Task: estimate the r2SCAN result for rocksalt SY (spin-orbit: if heavy).
Answer: 300 K resistivity of 8-nm-wide square nanowires from r2SCAN, corrected for spin-orbit interaction where applicable 32.3 uOhm cm

Task: estimate the r2SCAN result for Ti4N5 (I4/m).
Answer: 300 K resistivity of 8-nm-wide square nanowires from r2SCAN, corrected for spin-orbit interaction where applicable 79.4 uOhm cm, τ_Drude (300 K, r2SCAN, SOC-corrected where applicable) 4.9 fs, ρ_ph(77 K) from Ziman's resistivity formula 10.97 uOhm cm, Drude plasma frequency from r2SCAN, SOC-corrected where applicable 3.56 eV, r2SCAN phonon-limited temperature coefficient of resistivity α at 300 K with any correction for spin-orbit coupling 0.404 % per K and resistivity anisotropy ρ_max/ρ_min (r2SCAN, with any spin-orbit correction) 1.40

Task: estimate the r2SCAN result for Ru2ScZr (Fm-3m).
Answer: 300 K resistivity of 8-nm-wide square nanowires from r2SCAN, corrected for spin-orbit interaction where applicable 17.4 uOhm cm, τ_Drude (300 K, r2SCAN, SOC-corrected where applicable) 32.3 fs, Ziman resistivity ρ_e-ph at T = 77 K (r²SCAN plus SOC correction, if any) 0.60 uOhm cm, Drude plasma frequency from r2SCAN, SOC-corrected where applicable 5.92 eV, phonon-limited TCR at 300 K 0.370 % per K and resistivity anisotropy ρ_max/ρ_min (r2SCAN, with any spin-orbit correction) 1.00

Task: estimate the r2SCAN result for AlCV2 MAX phase.
Answer: 300 K resistivity of 8-nm-wide square nanowires from r2SCAN, corrected for spin-orbit interaction where applicable 22.0 uOhm cm, τ_Drude (300 K, r2SCAN, SOC-corrected where applicable) 15.6 fs, Ziman resistivity ρ_e-ph at T = 77 K (r²SCAN plus SOC correction, if any) 1.08 uOhm cm, Drude plasma frequency from r2SCAN, SOC-corrected where applicable 4.11 eV, r2SCAN phonon-limited temperature coefficient of resistivity α at 300 K with any correction for spin-orbit coupling 0.458 % per K and electrical resistivity anisotropy ratio (max/min) 4.44

Q: What does r2SCAN give for Ni2P2YZr (P63/mmc)?
A: The 300 K resistivity of 8-nm-wide square nanowires from r2SCAN, corrected for spin-orbit interaction where applicable is 56.7 uOhm cm, the τ_Drude (300 K, r2SCAN, SOC-corrected where applicable) is 14.5 fs, the Ziman resistivity ρ_e-ph at T = 77 K (r²SCAN plus SOC correction, if any) is 4.86 uOhm cm, the Drude plasma frequency from r2SCAN, SOC-corrected where applicable is 3.19 eV, the r2SCAN phonon-limited temperature coefficient of resistivity α at 300 K with any correction for spin-orbit coupling is 0.371 % per K and the resistivity anisotropy ρ_max/ρ_min (r2SCAN, with any spin-orbit correction) is 1.69.

Q: What does r2SCAN give for B2 BeRh?
A: The 300 K resistivity of 8-nm-wide square nanowires from r2SCAN, corrected for spin-orbit interaction where applicable is 12.2 uOhm cm, the τ_Drude (300 K, r2SCAN, SOC-corrected where applicable) is 10.4 fs, the Ziman resistivity ρ_e-ph at T = 77 K (r²SCAN plus SOC correction, if any) is 0.72 uOhm cm, the Drude plasma frequency from r2SCAN, SOC-corrected where applicable is 8.81 eV, the phonon-limited TCR at 300 K is 0.395 % per K and the resistivity anisotropy ρ_max/ρ_min (r2SCAN, with any spin-orbit correction) is 1.00.

Q: What does r2SCAN give for CZnZr2 (Cmcm)?
A: The 300 K resistivity of 8-nm-wide square nanowires from r2SCAN, corrected for spin-orbit interaction where applicable is 38.3 uOhm cm, the τ_Drude (300 K, r2SCAN, SOC-corrected where applicable) is 12.8 fs, the Ziman resistivity ρ_e-ph at T = 77 K (r²SCAN plus SOC correction, if any) is 4.40 uOhm cm, the Drude plasma frequency from r2SCAN, SOC-corrected where applicable is 3.42 eV, the phonon-limited TCR at 300 K is 0.401 % per K and the resistivity anisotropy ρ_max/ρ_min (r2SCAN, with any spin-orbit correction) is 2.35.

Task: estimate the r2SCAN result for AlCZr2 MAX phase (P63/mmc).
Answer: 300 K resistivity of 8-nm-wide square nanowires from r2SCAN, corrected for spin-orbit interaction where applicable 28.3 uOhm cm, τ_Drude (300 K, r2SCAN, SOC-corrected where applicable) 13.7 fs, Ziman resistivity ρ_e-ph at T = 77 K (r²SCAN plus SOC correction, if any) 3.43 uOhm cm, Drude plasma frequency from r2SCAN, SOC-corrected where applicable 3.90 eV, r2SCAN phonon-limited temperature coefficient of resistivity α at 300 K with any correction for spin-orbit coupling 0.382 % per K and resistivity anisotropy ρ_max/ρ_min (r2SCAN, with any spin-orbit correction) 4.60

Q: What does r2SCAN give for Ti3Al3C (Fd-3m)?
A: The 300 K resistivity of 8-nm-wide square nanowires from r2SCAN, corrected for spin-orbit interaction where applicable is 143.5 uOhm cm, the τ_Drude (300 K, r2SCAN, SOC-corrected where applicable) is 8.5 fs, the ρ_ph(77 K) from Ziman's resistivity formula is 11.41 uOhm cm, the Drude plasma frequency from r2SCAN, SOC-corrected where applicable is 2.22 eV, the r2SCAN phonon-limited temperature coefficient of resistivity α at 300 K with any correction for spin-orbit coupling is 0.405 % per K and the resistivity anisotropy ρ_max/ρ_min (r2SCAN, with any spin-orbit correction) is 1.00.

Task: estimate the r2SCAN result for CMo2 (P-31m).
Answer: 300 K resistivity of 8-nm-wide square nanowires from r2SCAN, corrected for spin-orbit interaction where applicable 58.9 uOhm cm, τ_Drude (300 K, r2SCAN, SOC-corrected where applicable) 4.6 fs, Ziman resistivity ρ_e-ph at T = 77 K (r²SCAN plus SOC correction, if any) 6.62 uOhm cm, Drude plasma frequency from r2SCAN, SOC-corrected where applicable 4.69 eV, phonon-limited TCR at 300 K 0.391 % per K and resistivity anisotropy ρ_max/ρ_min (r2SCAN, with any spin-orbit correction) 1.03

Q: What does r2SCAN give for In2O2Y5 (Imma)?
A: The 300 K resistivity of 8-nm-wide square nanowires from r2SCAN, corrected for spin-orbit interaction where applicable is 89.8 uOhm cm, the τ_Drude (300 K, r2SCAN, SOC-corrected where applicable) is 12.0 fs, the ρ_ph(77 K) from Ziman's resistivity formula is 20.49 uOhm cm, the Drude plasma frequency from r2SCAN, SOC-corrected where applicable is 1.92 eV, the r2SCAN phonon-limited temperature coefficient of resistivity α at 300 K with any correction for spin-orbit coupling is 0.360 % per K and the resistivity anisotropy ρ_max/ρ_min (r2SCAN, with any spin-orbit correction) is 2.31.

Q: What does r2SCAN give for LaMg4Ni (Pmma)?
A: The 300 K resistivity of 8-nm-wide square nanowires from r2SCAN, corrected for spin-orbit interaction where applicable is 46.4 uOhm cm, the τ_Drude (300 K, r2SCAN, SOC-corrected where applicable) is 10.3 fs, the Ziman resistivity ρ_e-ph at T = 77 K (r²SCAN plus SOC correction, if any) is 7.85 uOhm cm, the Drude plasma frequency from r2SCAN, SOC-corrected where applicable is 3.34 eV, the r2SCAN phonon-limited temperature coefficient of resistivity α at 300 K with any correction for spin-orbit coupling is 0.354 % per K and the resistivity anisotropy ρ_max/ρ_min (r2SCAN, with any spin-orbit correction) is 1.79.

Q: What does r2SCAN give for Fe2Si3 (P-3m1)?
A: The 300 K resistivity of 8-nm-wide square nanowires from r2SCAN, corrected for spin-orbit interaction where applicable is 27.4 uOhm cm, the τ_Drude (300 K, r2SCAN, SOC-corrected where applicable) is 11.1 fs, the Ziman resistivity ρ_e-ph at T = 77 K (r²SCAN plus SOC correction, if any) is 1.71 uOhm cm, the Drude plasma frequency from r2SCAN, SOC-corrected where applicable is 4.82 eV, the r2SCAN phonon-limited temperature coefficient of resistivity α at 300 K with any correction for spin-orbit coupling is 0.404 % per K and the electrical resistivity anisotropy ratio (max/min) is 1.24.

Q: What does r2SCAN give for PdScZn (Cmcm)?
A: The 300 K resistivity of 8-nm-wide square nanowires from r2SCAN, corrected for spin-orbit interaction where applicable is 23.0 uOhm cm, the electron momentum relaxation time at 300 K (Drude model) is 11.9 fs, the Ziman resistivity ρ_e-ph at T = 77 K (r²SCAN plus SOC correction, if any) is 2.90 uOhm cm, the plasma energy ħω_p (r2SCAN) is 4.86 eV, the r2SCAN phonon-limited temperature coefficient of resistivity α at 300 K with any correction for spin-orbit coupling is 0.358 % per K and the resistivity anisotropy ρ_max/ρ_min (r2SCAN, with any spin-orbit correction) is 1.93.

Q: What does r2SCAN give for Sc3Se2Si (C2/m) (spin-orbit: if heavy)?
A: The 300 K resistivity of 8-nm-wide square nanowires from r2SCAN, corrected for spin-orbit interaction where applicable is 44.2 uOhm cm.

Q: What does r2SCAN give for AsSc3Se2 (Immm)?
A: The 300 K resistivity of 8-nm-wide square nanowires from r2SCAN, corrected for spin-orbit interaction where applicable is 29.4 uOhm cm, the τ_Drude (300 K, r2SCAN, SOC-corrected where applicable) is 9.3 fs, the Ziman resistivity ρ_e-ph at T = 77 K (r²SCAN plus SOC correction, if any) is 3.24 uOhm cm, the Drude plasma frequency from r2SCAN, SOC-corrected where applicable is 4.67 eV, the r2SCAN phonon-limited temperature coefficient of resistivity α at 300 K with any correction for spin-orbit coupling is 0.369 % per K and the resistivity anisotropy ρ_max/ρ_min (r2SCAN, with any spin-orbit correction) is 1.55.

Task: estimate the r2SCAN result for In6S2Se3 (R-3m).
Answer: 300 K resistivity of 8-nm-wide square nanowires from r2SCAN, corrected for spin-orbit interaction where applicable 127.3 uOhm cm, τ_Drude (300 K, r2SCAN, SOC-corrected where applicable) 7.8 fs, Ziman resistivity ρ_e-ph at T = 77 K (r²SCAN plus SOC correction, if any) 21.28 uOhm cm, plasma energy ħω_p (r2SCAN) 2.42 eV, r2SCAN phonon-limited temperature coefficient of resistivity α at 300 K with any correction for spin-orbit coupling 0.347 % per K and resistivity anisotropy ρ_max/ρ_min (r2SCAN, with any spin-orbit correction) 2.15

Q: What does r2SCAN give for O6Sr5Y (C2/m)?
A: The 300 K resistivity of 8-nm-wide square nanowires from r2SCAN, corrected for spin-orbit interaction where applicable is 66.6 uOhm cm, the electron momentum relaxation time at 300 K (Drude model) is 16.6 fs, the Ziman resistivity ρ_e-ph at T = 77 K (r²SCAN plus SOC correction, if any) is 2.49 uOhm cm, the plasma energy ħω_p (r2SCAN) is 3.02 eV, the r2SCAN phonon-limited temperature coefficient of resistivity α at 300 K with any correction for spin-orbit coupling is 0.420 % per K and the resistivity anisotropy ρ_max/ρ_min (r2SCAN, with any spin-orbit correction) is 1.41.

Task: estimate the r2SCAN result for Pd4Si2Sr (P42/mnm).
Answer: 300 K resistivity of 8-nm-wide square nanowires from r2SCAN, corrected for spin-orbit interaction where applicable 27.6 uOhm cm, τ_Drude (300 K, r2SCAN, SOC-corrected where applicable) 9.9 fs, Ziman resistivity ρ_e-ph at T = 77 K (r²SCAN plus SOC correction, if any) 4.32 uOhm cm, Drude plasma frequency from r2SCAN, SOC-corrected where applicable 4.29 eV, r2SCAN phonon-limited temperature coefficient of resistivity α at 300 K with any correction for spin-orbit coupling 0.366 % per K and electrical resistivity anisotropy ratio (max/min) 1.83

Task: estimate the r2SCAN result for N4YZr4 (I4/m).
Answer: 300 K resistivity of 8-nm-wide square nanowires from r2SCAN, corrected for spin-orbit interaction where applicable 39.2 uOhm cm, τ_Drude (300 K, r2SCAN, SOC-corrected where applicable) 8.8 fs, ρ_ph(77 K) from Ziman's resistivity formula 2.53 uOhm cm, Drude plasma frequency from r2SCAN, SOC-corrected where applicable 4.13 eV, r2SCAN phonon-limited temperature coefficient of resistivity α at 300 K with any correction for spin-orbit coupling 0.445 % per K and resistivity anisotropy ρ_max/ρ_min (r2SCAN, with any spin-orbit correction) 1.49

Q: What does r2SCAN give for In4Pd2Sc (P4/mmm)?
A: The 300 K resistivity of 8-nm-wide square nanowires from r2SCAN, corrected for spin-orbit interaction where applicable is 39.9 uOhm cm, the τ_Drude (300 K, r2SCAN, SOC-corrected where applicable) is 10.2 fs, the ρ_ph(77 K) from Ziman's resistivity formula is 4.90 uOhm cm, the Drude plasma frequency from r2SCAN, SOC-corrected where applicable is 4.51 eV, the r2SCAN phonon-limited temperature coefficient of resistivity α at 300 K with any correction for spin-orbit coupling is 0.346 % per K and the resistivity anisotropy ρ_max/ρ_min (r2SCAN, with any spin-orbit correction) is 1.24.

Task: estimate the r2SCAN result for GaGe2La2 (C2/m).
Answer: 300 K resistivity of 8-nm-wide square nanowires from r2SCAN, corrected for spin-orbit interaction where applicable 148.6 uOhm cm, τ_Drude (300 K, r2SCAN, SOC-corrected where applicable) 16.5 fs, Ziman resistivity ρ_e-ph at T = 77 K (r²SCAN plus SOC correction, if any) 16.06 uOhm cm, Drude plasma frequency from r2SCAN, SOC-corrected where applicable 1.84 eV, phonon-limited TCR at 300 K 0.351 % per K and resistivity anisotropy ρ_max/ρ_min (r2SCAN, with any spin-orbit correction) 1.81

Q: What does r2SCAN give for rocksalt NZr (Fm-3m)?
A: The 300 K resistivity of 8-nm-wide square nanowires from r2SCAN, corrected for spin-orbit interaction where applicable is 20.8 uOhm cm, the τ_Drude (300 K, r2SCAN, SOC-corrected where applicable) is 4.3 fs, the Ziman resistivity ρ_e-ph at T = 77 K (r²SCAN plus SOC correction, if any) is 1.39 uOhm cm, the Drude plasma frequency from r2SCAN, SOC-corrected where applicable is 8.90 eV, the r2SCAN phonon-limited temperature coefficient of resistivity α at 300 K with any correction for spin-orbit coupling is 0.421 % per K and the resistivity anisotropy ρ_max/ρ_min (r2SCAN, with any spin-orbit correction) is 1.00.

Task: estimate the r2SCAN result for La3OZn (Imma).
Answer: 300 K resistivity of 8-nm-wide square nanowires from r2SCAN, corrected for spin-orbit interaction where applicable 108.6 uOhm cm, τ_Drude (300 K, r2SCAN, SOC-corrected where applicable) 6.0 fs, ρ_ph(77 K) from Ziman's resistivity formula 19.63 uOhm cm, Drude plasma frequency from r2SCAN, SOC-corrected where applicable 2.97 eV, r2SCAN phonon-limited temperature coefficient of resistivity α at 300 K with any correction for spin-orbit coupling 0.348 % per K and resistivity anisotropy ρ_max/ρ_min (r2SCAN, with any spin-orbit correction) 1.13